crystal  theory  remark  solute segregation energy from the preferred site in bulk tungsten (negative for binding) [eV]
F diffusion along a Σ9 symmetric tilt grain boundary in bcc W with (221) boundary plane and [1-10] tilt axis  r2SCAN  this method missed its lab check; may depend on the cell's width  -3.68